Computed values

OH-terminated α-cristobalite SiO$_2$(101) with 4.9 single Si-OH groups per nm², band of the Si-H stretch of SiH bonded to two N and O (one mode per cell) at the reacting site after the step Hf-O-H* + SiH(NMe2)3 → Hf-O-SiH(NMe2)2* + HNMe2 (earlier: HfCl4 binds at O-H and loses Cl as HCl, then H2O replaces the grafted group's Cl with OH, releasing HCl (three times)), simulation cell of 1.6 nm²; DFT-PBEsol (remark: not checked against measurements; the product may have lower forms); surface-normal component of the infrared intensity per cell 39 km/mol